We ran r2SCAN+U on Cs$_{4}$CaNi$_{3}$F$_{12}$ (R$\bar{3}$m, no. 166) and found that its saturation magnetization is 0.21 T.
We ran r2SCAN+rVV10 on Bi(HSeO3)(SeO3) (Cmc21) and found that its m*$_{e}$ (∥ layers) is 1.4 m0, its conduction-band density-of-states effective mass is 1.9 m0, its CB effective density of states at 300 K is 6.7e+19 per cm³, its gap to the next-higher conduction band is 0.00 eV, its effective mass of a hole (m*$_{h}$) is 2.3 m0 and its intralayer hole effective mass is 1.9 m0.
When Hf₆IrBi₂ intermetallic (P6̄2m) is calculated with r2SCAN, the average atomic basin volume of hafnium from Bader analysis is 17.9 Å^3, the average atomic basin volume of iridium from Bader analysis is 27.6 Å^3 and the average atomic basin volume of bismuth from Bader analysis is 30.9 Å^3.
When Zr$_{2}$WMn$_{3}$ (R$\bar{3}$m, no. 166) is calculated with r2SCAN, the DOS at the Fermi level is 0.61 per eV per atom.
We ran r2SCAN on Pd$_{3}$Pt$_{4}$Al$_{2}$ (C2/m, no. 12) and found that its product of resistivity and electron mean free path along the least favourable axis is 15.4 ×10⁻¹⁶ Ω m².
When TiTa$_{2}$Nb$_{2}$ (C2/m, no. 12) is calculated with r2SCAN, the DOS at the Fermi level (SOC included) is 1.55 per eV per atom and the E$_{coh}$ (SOC) is 6.46 eV per atom.
We ran r2SCAN on h-magnesium oxide and found that its heat of formation is -2.91 eV per atom. Experiment gives MgO (Fm-3m) a formation enthalpy of -601.2 kJ/mol (from enthalpy of combustion of the metal).
When Mg$_{5}$Pd$_{6}$Pt (Immm, no. 71) is calculated with r2SCAN, the calculated bandgap is 0.00 eV.
We ran r2SCAN on MnPtCuGa (F$\bar{4}$3m, no. 216) and found that its DOS at the Fermi level is 0.36 per eV per atom.
When Sr6Ag5In (Immm) is calculated with r2SCAN, the principal component of the electric field gradient at the indium site is 2.49 ×10²¹ V/m², the (V$_{xx}$ − V$_{yy}$)/V$_{zz}$ at the In site is 0.20, the In NQCC (absolute value) is 46.5 MHz and the highest In NQR frequency is 7.73 MHz.
We ran r2SCAN on Rb3TlO3 (C2/m) and found that its electron effective mass is 0.49 m0.
When Sr$_{6}$TeSe$_{3}$S$_{2}$ (C2/m, no. 12) is calculated with r2SCAN+rVV10, the conduction-band density-of-states effective mass is 0.85 m0, the CB effective density of states at 300 K is 2e+19 per cm³, the gap to the next-higher conduction band is 0.61 eV, the effective mass of a hole (m*$_{h}$) is 0.62 m0, the hole density-of-states effective mass is 0.79 m0 and the effective density of states at the valence band edge at 300 K is 1.8e+19 per cm³.